compound; case; theory; remark; infrared intensity I_⊥ (per cell, field perpendicular to the surface plane) [km/mol]
Si (001) (2×1 phase, H-capped elsewhere); band of the symmetric Si-H stretch of SiH3 bonded to Ge (one mode per cell) at the reacting site after the step SiH4(g) → SiH3* + H* (at the two atoms of one dimer (bare Ge and bare Ge)), supercell cross-section 2.4 nm²; rev-vdW-DF2; "not checked against measurements; the product may have lower forms"; 27